Calculated properties

HSE06 predicts that NbSi3CGe3 in Pmm2 has a formation energy of 0.27 eV/atom.
HSE06 predicts that intermetallic Zr₂TiIr₂In₃ in No. 38 has a volume of 19.2 Å³/atom.
GGA-PBEsol gives Sr₂SSe in No. 166 (remark: without LO-TO splitting) a highest zone-center phonon frequency of 208 cm-1.
r²SCAN gives intermetallic AuAgIn₃Sn in No. 25 (at 1.5 gigapascals) a lowest optical phonon at the zone centre (negative if imaginary) of 48.98 cm⁻¹.
r²SCAN+rVV10 gives V₂W₂SSe₇ in No. 156 a net magnetic moment of 0.16 μB/atom.
HSE06 predicts that TiTaRuAl in Pmmm (remark: without LO-TO splitting) has a highest zone-center phonon frequency of 386 cm-1.
GGA-PBEsol predicts that Ba3SrNb2O9 in P-3m1 (+2.4% biaxial strain in the (0001) plane, other dimensions held) has an energy relative to the unstrained cell of 13.79 meV/atom and a mean in-plane stress, positive in tension of 5.609 GPa.
HSE06 predicts that MgPbSSe in P4/mmm has a formation energy of -0.85 eV/atom.
HSE06 predicts that InSb₃Se₃Te₃ in No. 6 has a calculated band gap of 0.50 eV.
PET-OMat-S (machine-learned potential) gives intermetallic AlPtNiZn in No. 119 a volume of 13.4 Å³/atom.
PET-MAD-S 1.6 (machine-learned potential) predicts that Ti3Sn in Pm-3m (+0.5% uniaxial strain along [111]) has a volume of 18.0 Å³/atom.
HSE06+BSE predicts that ScGaAl2N4 in P3m1 (-1.5% uniaxial strain along [0001], other dimensions held) has a binding energy of the lowest direct exciton of 0.348 eV, an energy of the lowest bright exciton of 3.988 eV and a refractive index at 589 nm with excitons of 2.435.
HSE06 predicts that the strontium copper phosphide SrCu₄P₂ in No. 166 has a volume of 16.0 Å³/atom.
r²SCAN+SOC predicts that the gold gallium antimonide Au₂GaSb in No. 166 has a density of states within about 0.2 eV of the Fermi level of 0.427 states/eV per atom and a mean Fermi velocity of 10.93 10⁵ m/s.
SevenNet-0 (machine-learned potential) predicts that La₅Si₂O₁₂ in No. 12 has a volume of 14.5 Å³/atom.
GGA-PBEsol predicts that the strontium lanthanum zinc antimonide SrLaZn₂Sb₂ in No. 164 has a volume of 26.2 Å³/atom.